SiP, ultrathin sheet
functional: PBE+D3(BJ)
ionization energy: 6.03 eV